Computed values

interstitial C near the interface of SiO2 with the polar 4H-SiC faces, (0001) and (000-1) (0.9 Å into the amorphous SiO2 from interface 1, the Si face, (0001), of 4H-SiC against SiO2, bonded to 1 C + 1 O + 1 Si at charge +2, bonded to 1 C + 2 Si at charge -2) was studied in r2SCAN (remark: one site in one model; one charge is only metastable; the defect moves or rebonds away from this site; the same calculation in HSE06 missed its lab check), where its -1/-2 trap level above the valence band edge of 4H-SiC equals 2.73 eV.